CaCr₂(PO₄)₂ (P-1) / r2SCAN+U / elastic constant (C24) 7.0 GPa / elastic constant (C25) -10.9 GPa / elastic constant (C26) -3.6 GPa / elastic constant (C34) 2.4 GPa / elastic constant (C35) -13.3 GPa / elastic constant (C36) 0.2 GPa
Ir₂NbGa (I4/mmm) / DFT-r2SCAN / volume 15.0 Å³ per atom